- Ru7Co (space group P-6m2): MACE-MPA-0 (machine-learned potential) volume 13.6 Å³ per atom
- Al₃Rh₂Nb(110) surface (space group No. 123), d_slab = 10.4 Å: MS-PBEl density of states within about 0.2 eV of the Fermi level 0.574 states/eV per atom
- FeSi-type AlPd, zinc atom occupying a palladium lattice site, sublattice concentration 1/16: r2SCAN-L (remark: doubtful: it includes the strain energy of another functional's geometry) substitution energy 1.24 eV
- Al₂GaInN₄(010) surface (space group No. 12), d_slab = 7.5 Å: MGGAC ionization potential 4.60 eV
- Zn₄Cd₄S₅Te₃ (space group No. 156), neutral tellurium vacancy (next to 1 Cd and 3 Zn), 48-atom supercell: HSE06 calculated widest gap near the Fermi level 0.775 eV, calculated gap between filled and empty levels 0.775 eV
- BiGaNi₂TiHf (space group No. 43): HSE06 (remark: doubtful) calculated band gap 0.58 eV
- Nb₂SiSTe (space group No. 156): rev-vdW-DF2 density of states within about 0.4 eV of the Fermi level 0.404 states/eV per atom
- moganite (SiO2) (space group C2/c), Zn substituting for Si (site 2 of 2), 1 in 18: DD-RSH-CAM calculated widest gap near the Fermi level 4.782 eV, calculated gap between filled and empty levels 4.163 eV, net spin moment of the cell 2 μB, largest spin moment on one atom 0.736 μB [experiment: undoped SiO2 (α-quartz, P3121): band gap = 8.9 eV]
- HgCd₂Se₂Te (space group No. 8), phosphorus atom occupying a selenium lattice site (next to 2 Cd and 2 Hg), sublattice concentration 1/12: PET-OMat-S (machine-learned potential) substitution energy 1.23 eV
- NbSi(001) surface (space group No. 198), d_slab = 10.0 Å: TM (remark: doubtful: it includes the strain energy of another functional's geometry) surface energy 2.32 J/m²
- AlNiRuMg (space group No. 216), neutral magnesium-on-nickel antisite, relative to the pure elements, supercell of 32 atoms: MACE-MPA-0 (machine-learned potential) formation energy 0.81 eV
- MnCrVTi(110) surface (space group No. 99), d_slab = 4.1 Å: vdW-DF2 (remark: doubtful: it includes the strain energy of another functional's geometry) surface energy 2.46 J/m²
- TiNi4Al5 (space group P4/mmm): PET-OMat-S (machine-learned potential) bulk modulus 145 GPa
- CuBiO3, (100) film, about 10 Å thick (on the ordered crystal's own axes), with Sb for the outermost Bi: HSE06 density of states within about 0.2 eV of the Fermi level 0.191 states/eV per atom
- In₃NiY₃Si₂ (space group No. 157): r2SCAN density of states within about 0.4 eV of the Fermi level 0.458 states/eV per atom
- Ru₅NbTi₄ (space group No. 123): MACE-MPA-0 (machine-learned potential) formation energy -0.66 eV per atom
- AgSc₅S₈ (space group No. 119), selenium atom occupying a sulfur lattice site (next to 4 Sc), sublattice concentration 1/16: r2SCAN+rVV10+SOC substitution energy 0.55 eV
- ScCaSb(001) surface (space group No. 139), d_slab = 16.0 Å: r2SCAN mean distance to the nearest neighbour 3.138 Å, distance between the film's outermost nuclei 13.47 Å, shortest distance between two atoms 3.075 Å
- Al₃NiPtCoZr₃ (space group No. 143), neutral zirconium-on-aluminum antisite, relative to the pure elements, supercell of 27 atoms: r2SCAN formation energy 1.71 eV
- AgV₄Te₈ (space group No. 216): MACE-MPA-0 (machine-learned potential) longitudinal speed of sound in a polycrystal 3.260 km/s, transverse speed of sound in a polycrystal 1.723 km/s, elastic Debye temperature 192.4 K
- Bi₂CuPd₉ (space group No. 123), cobalt atom occupying a palladium lattice site (site 4 of 4), sublattice concentration 1/18: HISS density of states within about 0.4 eV of the Fermi level 0.262 states/eV per atom, spin polarisation near the Fermi level -6.86 %, net spin moment of the cell 2.997 μB, largest spin moment on one atom 2.635 μB
- Hf₃SrN₄ (space group No. 194), phosphorus atom occupying a nitrogen lattice site (6-fold site), sublattice concentration 1/24: r2SCAN density of states within about 0.4 eV of the Fermi level 0.230 states/eV per atom
- AgBa₂ (space group No. 164), lithium atom occupying a silver lattice site, sublattice concentration 1/9: r2SCAN lattice constant a 4.841 Å, lattice constant c 7.835 Å, mean distance from the doped site to its 6 nearest neighbours 3.536 Å, change in volume per atom 0.846 %
- Pb₄S₃Se (space group No. 2), neutral selenium vacancy, 32-atom supercell: DD-PBE0 calculated widest gap near the Fermi level 0.387 eV, calculated gap between filled and empty levels 0.387 eV